{"compound": "amorphous InGaZnO4 (a-InGaZnO4)", "system": "O atom (bonded to 2 In, 1 Ga and 1 Zn; 3.46 Å from the defect) at an O vacancy holding one H (charge -1; as H on metal; the missing O was bonded to 2 In, 1 Ga and 1 Zn; nearest metals In at 1.6 Å, In at 2.0 Å, Zn at 2.2 Å, Ga at 3.3 Å and Ga at 3.4 Å)", "method": "LAK on r2SCAN geometries", "remark": "such values missed their lab check; a learned potential made the glass; metals trap two of the electrons, and in HSE06 such forms are almost never as stable as charge +1", "oxygen-17 quadrupolar coupling C_Q [MHz]": -2.21}